Computed values

a neutral Zn atom interacting with a neutral Zr atom in vacuum (lowest-energy electronic state found) was studied in scalar-relativistic r²SCAN, where its energy of the second-lowest electron configuration found relative to the lowest at r = 1.3 Å equals 0.08 eV, its energy of the second-lowest electron configuration found relative to the lowest at r = 1.4 Å equals 0.01 eV, its energy of the second-lowest electron configuration found relative to the lowest at r = 1.5 Å equals 0.09 eV, its energy of the second-lowest electron configuration found relative to the lowest at r = 1.6 Å equals 0.23 eV, its energy of the second-lowest electron configuration found relative to the lowest at r = 1.8 Å equals 0.45 eV and its energy of the second-lowest electron configuration found relative to the lowest at r = 2 Å equals 0.65 eV.
an isolated pair of neutral Hf atoms (lowest electronic state found) was studied in scalar-relativistic r²SCAN, where its energy of the second-lowest electron configuration found relative to the lowest at r = 2 Å equals 0.05 eV and its energy of the second-lowest electron configuration found relative to the lowest at r = 2.2 Å equals 0.36 eV.
Within scalar-relativistic r²SCAN, a neutral F atom interacting with a neutral Ni atom in vacuum (lowest-energy electronic state found) is found to have an energy of the second-lowest electron configuration found relative to the lowest at r = 1.1 Å of 0.48 eV, an energy of the second-lowest electron configuration found relative to the lowest at r = 1.2 Å of 0.47 eV, an energy of the second-lowest electron configuration found relative to the lowest at r = 1.3 Å of 0.42 eV, an energy of the second-lowest electron configuration found relative to the lowest at r = 1.4 Å of 0.36 eV and an energy of the second-lowest electron configuration found relative to the lowest at r = 1.5 Å of 0.20 eV.
a neutral Cd atom interacting with a neutral Hf atom in vacuum (lowest-energy electronic state found) was studied in scalar-relativistic r²SCAN, where its energy of the second-lowest electron configuration found relative to the lowest at r = 0.45 Å equals 0.44 eV, its energy of the second-lowest electron configuration found relative to the lowest at r = 0.5 Å equals 0.40 eV, its energy of the second-lowest electron configuration found relative to the lowest at r = 0.6 Å equals 0.37 eV, its energy of the second-lowest electron configuration found relative to the lowest at r = 0.7 Å equals 0.26 eV, its energy of the second-lowest electron configuration found relative to the lowest at r = 0.8 Å equals 0.93 eV and its energy of the second-lowest electron configuration found relative to the lowest at r = 0.9 Å equals 0.90 eV.
a neutral Re atom interacting with a neutral Au atom in vacuum (lowest-energy electronic state found) was studied in scalar-relativistic r²SCAN, where its energy of the second-lowest electron configuration found relative to the lowest at r = 2 Å equals 0.29 eV, its energy of the second-lowest electron configuration found relative to the lowest at r = 2.2 Å equals 0.56 eV and its energy of the second-lowest electron configuration found relative to the lowest at r = 2.4 Å equals 0.70 eV.
Within scalar-relativistic r²SCAN, an isolated pair of neutral Ca and Ga atoms (lowest electronic state found) is found to have an energy of the second-lowest electron configuration found relative to the lowest at r = 0.25 Å of 0.79 eV, an energy of the second-lowest electron configuration found relative to the lowest at r = 0.45 Å of 0.02 eV, an energy of the second-lowest electron configuration found relative to the lowest at r = 0.5 Å of 0.34 eV, an energy of the second-lowest electron configuration found relative to the lowest at r = 0.6 Å of 0.97 eV, an energy of the second-lowest electron configuration found relative to the lowest at r = 0.7 Å of 0.39 eV and an energy of the second-lowest electron configuration found relative to the lowest at r = 0.8 Å of 0.45 eV.
a neutral Ca atom interacting with a neutral As atom in vacuum (lowest-energy electronic state found) was studied in scalar-relativistic r²SCAN, where its energy of the second-lowest electron configuration found relative to the lowest at r = 0.8 Å equals 0.27 eV, its energy of the second-lowest electron configuration found relative to the lowest at r = 1.1 Å equals 0.06 eV, its energy of the second-lowest electron configuration found relative to the lowest at r = 1.2 Å equals 0.62 eV, its energy of the second-lowest electron configuration found relative to the lowest at r = 2 Å equals 0.76 eV, its energy of the second-lowest electron configuration found relative to the lowest at r = 2.2 Å equals 0.05 eV and its energy of the second-lowest electron configuration found relative to the lowest at r = 2.4 Å equals 0.44 eV.
Within scalar-relativistic r²SCAN, a neutral Al atom interacting with a neutral Cs atom in vacuum (lowest-energy electronic state found) is found to have an energy of the second-lowest electron configuration found relative to the lowest at r = 0.25 Å of 0.26 eV, an energy of the second-lowest electron configuration found relative to the lowest at r = 0.3 Å of 0.06 eV, an energy of the second-lowest electron configuration found relative to the lowest at r = 0.35 Å of 0.59 eV, an energy of the second-lowest electron configuration found relative to the lowest at r = 0.4 Å of 0.04 eV, an energy of the second-lowest electron configuration found relative to the lowest at r = 0.45 Å of 0.06 eV and an energy of the second-lowest electron configuration found relative to the lowest at r = 0.5 Å of 0.44 eV.
a neutral Zn atom interacting with a neutral Bi atom in vacuum (lowest-energy electronic state found) was studied in scalar-relativistic r²SCAN, where its energy of the second-lowest electron configuration found relative to the lowest at r = 0.4 Å equals 0.80 eV, its energy of the second-lowest electron configuration found relative to the lowest at r = 0.45 Å equals 0.06 eV, its energy of the second-lowest electron configuration found relative to the lowest at r = 0.5 Å equals 0.68 eV, its energy of the second-lowest electron configuration found relative to the lowest at r = 0.6 Å equals 0.53 eV, its energy of the second-lowest electron configuration found relative to the lowest at r = 0.7 Å equals 0.89 eV and its energy of the second-lowest electron configuration found relative to the lowest at r = 1.1 Å equals 0.40 eV.
Within scalar-relativistic r²SCAN, a neutral Mg atom interacting with a neutral Sb atom in vacuum (lowest-energy electronic state found) (remark: the basis may hold a barely bound electron too tightly) is found to have an energy of the second-lowest electron configuration found relative to the lowest at r = 0.4 Å of 0.72 eV.
a neutral C atom interacting with a neutral Na atom in vacuum (lowest-energy electronic state found) was studied in scalar-relativistic r²SCAN, where its energy of the second-lowest electron configuration found relative to the lowest at r = 1.2 Å equals 0.82 eV, its energy of the second-lowest electron configuration found relative to the lowest at r = 1.3 Å equals 0.40 eV, its energy of the second-lowest electron configuration found relative to the lowest at r = 1.4 Å equals 0.21 eV and its energy of the second-lowest electron configuration found relative to the lowest at r = 1.5 Å equals 0.81 eV.
Within scalar-relativistic r²SCAN, a neutral P atom interacting with a neutral Pb atom in vacuum (lowest-energy electronic state found) is found to have an energy of the second-lowest electron configuration found relative to the lowest at r = 0.3 Å of 0.25 eV, an energy of the second-lowest electron configuration found relative to the lowest at r = 0.35 Å of 0.70 eV, an energy of the second-lowest electron configuration found relative to the lowest at r = 0.4 Å of 0.84 eV, an energy of the second-lowest electron configuration found relative to the lowest at r = 0.45 Å of 0.04 eV, an energy of the second-lowest electron configuration found relative to the lowest at r = 0.5 Å of 0.01 eV and an energy of the second-lowest electron configuration found relative to the lowest at r = 0.6 Å of 0.70 eV.
a neutral Mo atom interacting with a neutral Hg atom in vacuum (lowest-energy electronic state found) was studied in scalar-relativistic r²SCAN, where its energy of the second-lowest electron configuration found relative to the lowest at r = 1.5 Å equals 0.29 eV, its energy of the second-lowest electron configuration found relative to the lowest at r = 1.6 Å equals 0.23 eV, its energy of the second-lowest electron configuration found relative to the lowest at r = 1.8 Å equals 0.03 eV and its energy of the second-lowest electron configuration found relative to the lowest at r = 2 Å equals 0.59 eV.
a neutral Kr atom interacting with a neutral Hg atom in vacuum (lowest-energy electronic state found) was studied in scalar-relativistic r²SCAN, where its energy of the second-lowest electron configuration found relative to the lowest at r = 0.35 Å equals 0.04 eV, its energy of the second-lowest electron configuration found relative to the lowest at r = 0.4 Å equals 0.29 eV, its energy of the second-lowest electron configuration found relative to the lowest at r = 0.45 Å equals 0.71 eV, its energy of the second-lowest electron configuration found relative to the lowest at r = 0.5 Å equals 0.02 eV, its energy of the second-lowest electron configuration found relative to the lowest at r = 0.6 Å equals 0.26 eV and its energy of the second-lowest electron configuration found relative to the lowest at r = 0.7 Å equals 0.13 eV.
an isolated pair of neutral He and Re atoms (lowest electronic state found) was studied in scalar-relativistic r²SCAN, where its energy of the second-lowest electron configuration found relative to the lowest at r = 0.125 Å equals 0.03 eV, its energy of the second-lowest electron configuration found relative to the lowest at r = 0.15 Å equals 0.02 eV, its energy of the second-lowest electron configuration found relative to the lowest at r = 0.2 Å equals 0.12 eV, its energy of the second-lowest electron configuration found relative to the lowest at r = 0.25 Å equals 0.22 eV, its energy of the second-lowest electron configuration found relative to the lowest at r = 0.3 Å equals 0.27 eV and its energy of the second-lowest electron configuration found relative to the lowest at r = 0.35 Å equals 0.23 eV.
Within scalar-relativistic r²SCAN, a neutral Cd atom interacting with a neutral Te atom in vacuum (lowest-energy electronic state found) is found to have an energy of the second-lowest electron configuration found relative to the lowest at r = 0.35 Å of 0.33 eV, an energy of the second-lowest electron configuration found relative to the lowest at r = 0.4 Å of 0.26 eV, an energy of the second-lowest electron configuration found relative to the lowest at r = 0.45 Å of 0.69 eV, an energy of the second-lowest electron configuration found relative to the lowest at r = 0.8 Å of 0.40 eV, an energy of the second-lowest electron configuration found relative to the lowest at r = 0.9 Å of 0.31 eV and an energy of the second-lowest electron configuration found relative to the lowest at r = 2.2 Å of 0.85 eV.